Calculated properties

HSE06 on r²SCAN geometries predicts that a Zn atom (bonded to 4 O; 3.01 Å from the defect) at an O vacancy holding one H (charge -1; as H on metal; the missing O was bonded to 2 Ga and 1 Zn; nearest metals Ga at 1.6 Å, Zn at 2.0 Å, In at 3.0 Å, Zn at 3.2 Å and Zn at 3.4 Å) in amorphous In-Ga-Zn-O (In:Ga:Zn = 1:1:2) (remark: such values missed their lab check; a learned potential made the glass; it may ionize in a larger cell; metals trap two of the electrons, and in HSE06 such forms are almost never as stable as charge +1; includes a lasting rearrangement of the glass) has a ⁶⁷Zn quadrupole coupling C_Q (eQV_zz/h) of 32.7 MHz. HSE06 on r²SCAN geometries gives a Zn atom (bonded to 5 O at 1.92 to 2.24 Å) in low-density amorphous InGaZnO$_{4}$ (5.53 g/cm³) (melt-quench model no. 6, without defects) (remark: such values missed their lab check; a learned potential made the glass) a ⁶⁷Zn quadrupole coupling C_Q (eQV_zz/h) of -24.7 MHz. HSE06 on r²SCAN geometries predicts that a Zn atom (bonded to 4 O; 3.06 Å from the defect) at an O vacancy (charge 0; the missing O was bonded to 1 Ga and 3 Zn; nearest metals Zn at 1.5 Å, Zn at 1.6 Å, Zn at 1.9 Å, Ga at 2.6 Å and Zn at 3.1 Å) in amorphous In-Ga-Zn-O (In:Ga:Zn = 1:3:6) (remark: such values missed their lab check; a learned potential made the glass; includes a lasting rearrangement of the glass) has a ⁶⁷Zn quadrupole coupling C_Q (eQV_zz/h) of 15.0 MHz. r2SCAN meta-GGA gives a Zn atom (neighbours O at 1.91, 1.96 and 2.02 Å; H at 1.65 Å; nearest metal Zn at 3.01 Å; 1.65 Å from the defect) at an O vacancy holding two H (charge 0; as two H on metals; the missing O was bonded to 4 Zn; nearest metals Zn at 1.9 Å, Zn at 2.0 Å, Zn at 2.1 Å, Zn at 2.1 Å and Zn at 3.7 Å) in amorphous In-Ga-Zn-O (In:Ga:Zn = 1:1:4) (remark: such values missed their lab check; a learned potential made the glass; includes a lasting rearrangement of the glass) a ⁶⁷Zn quadrupole coupling C_Q (eQV_zz/h) of -13.3 MHz and an asymmetry η$_{Q}$ of the quadrupole coupling tensor of 0.34. LAK on r²SCAN geometries gives a Zn atom (bonded to 5 O at 1.99 to 2.17 Å) in amorphous In-Ga-Zn-O (In:Ga:Zn = 3:1:2) (melt-quench model no. 2, without defects) (remark: such values missed their lab check; a learned potential made the glass) a ⁶⁷Zn quadrupole coupling C_Q (eQV_zz/h) of 6.7 MHz. r2SCAN meta-GGA predicts that a Zn atom (bonded to 4 O; 2.89 Å from the defect) at interstitial H (charge +1; as a hydroxyl; nearest metals Zn at 2.5 Å, Zn at 2.6 Å, In at 2.8 Å, Zn at 2.9 Å and Zn at 3.0 Å) in amorphous In-Ga-Zn-O (In:Ga:Zn = 2:1:2) (remark: such values missed their lab check; a learned potential made the glass) has a ⁶⁷Zn quadrupole coupling C_Q (eQV_zz/h) of 24.9 MHz and an asymmetry η$_{Q}$ of the quadrupole coupling tensor of 0.81. r2SCAN meta-GGA predicts that a Zn atom (bonded to 4 O; 3.78 Å from the defect) at an O vacancy holding two H (charge 0; as two H on metals; the missing O was bonded to 2 In and 2 Zn; nearest metals Zn at 1.9 Å, In at 2.1 Å, In at 2.2 Å, Zn at 3.0 Å and Zn at 3.3 Å) in amorphous In-Zn oxide (In:Zn = 1:2) (remark: such values missed their lab check; a learned potential made the glass) has a ⁶⁷Zn quadrupole coupling C_Q (eQV_zz/h) of 19.2 MHz and an asymmetry η$_{Q}$ of the quadrupole coupling tensor of 0.57. LAK on r²SCAN geometries gives a Zn atom (bonded to 4 O at 1.94 to 2.01 Å) in amorphous In-Ga-Zn-O (In:Ga:Zn = 1:3:2) (melt-quench model no. 4, without defects) (remark: such values missed their lab check; a learned potential made the glass) a ⁶⁷Zn quadrupole coupling C_Q (eQV_zz/h) of -12.4 MHz. r2SCAN meta-GGA predicts that a Zn atom (bonded to 4 O; 3.08 Å from the defect) at an O vacancy holding one H (charge +1; as H on metal; the missing O was bonded to 1 In and 2 Ga; nearest metals In at 1.9 Å, Ga at 2.4 Å, Ga at 2.7 Å, Zn at 3.2 Å and Zn at 3.3 Å) in amorphous In-Ga-Zn oxide (In:Ga:Zn = 2:1:1) (remark: such values missed their lab check; a learned potential made the glass) has a ⁶⁷Zn quadrupole coupling C_Q (eQV_zz/h) of 34.0 MHz and an asymmetry η$_{Q}$ of the quadrupole coupling tensor of 0.13. LAK on r²SCAN geometries predicts that a Zn atom (bonded to 4 O; 3.93 Å from the defect) at interstitial H (charge -1; as H on metal; nearest metals Zn at 1.6 Å, Zn at 1.9 Å, In at 2.9 Å, Zn at 3.0 Å and Zn at 3.0 Å) in amorphous In-Zn-O with In:Zn = 1:3 (remark: such values missed their lab check; a learned potential made the glass; usually not the lowest form at this charge; the sign means little, as η is near 1) has a ⁶⁷Zn quadrupole coupling C_Q (eQV_zz/h) of 22.3 MHz. LAK on r²SCAN geometries predicts that a Zn atom (bonded to 4 O; 3.13 Å from the defect) at an O vacancy (charge +2; the missing O was bonded to 2 In and 1 Zn; nearest metals In at 2.1 Å, Zn at 2.2 Å, In at 2.3 Å, Zn at 2.9 Å and In at 2.9 Å) in amorphous In-Zn-O with In:Zn = 1:1 (remark: such values missed their lab check; a learned potential made the glass) has a ⁶⁷Zn quadrupole coupling C_Q (eQV_zz/h) of 18.4 MHz. r2SCAN meta-GGA predicts that a Zn atom (bonded to 4 O; 3.46 Å from the defect) at interstitial H (charge -1; as H on metal; nearest metals Zn at 1.7 Å, Ga at 1.7 Å, Ga at 3.1 Å, Ga at 3.4 Å and Zn at 3.5 Å) in amorphous In-Ga-Zn oxide (In:Ga:Zn = 2:2:1) (remark: such values missed their lab check; a learned potential made the glass; usually not the lowest form at this charge) has a ⁶⁷Zn quadrupole coupling C_Q (eQV_zz/h) of 31.6 MHz and an asymmetry η$_{Q}$ of the quadrupole coupling tensor of 0.50. LAK on r²SCAN geometries predicts that a Zn atom (bonded to 4 O; 3.50 Å from the defect) at an O vacancy holding one H (charge +1; as H on metal; the missing O was bonded to 1 In, 1 Ga and 2 Zn; nearest metals Zn at 1.9 Å, In at 2.0 Å, Ga at 2.9 Å, Zn at 3.5 Å and Zn at 3.6 Å) in amorphous In-Ga-Zn oxide (In:Ga:Zn = 5:1:6) (remark: such values missed their lab check; a learned potential made the glass; includes a lasting rearrangement of the glass) has a ⁶⁷Zn quadrupole coupling C_Q (eQV_zz/h) of 26.3 MHz. HSE06 on r²SCAN geometries gives a Zn atom (bonded to 5 O; 3.64 Å from the defect) at an O vacancy holding two H (charge +2; as one H on metal and a hydroxyl; the missing O was bonded to 4 In; nearest metals In at 2.1 Å, In at 2.3 Å, In at 2.6 Å, In at 2.6 Å and In at 3.3 Å) in amorphous In-Ga-Zn-O (In:Ga:Zn = 4:2:3) (remark: such values missed their lab check; a learned potential made the glass) a ⁶⁷Zn quadrupole coupling C_Q (eQV_zz/h) of 8.6 MHz.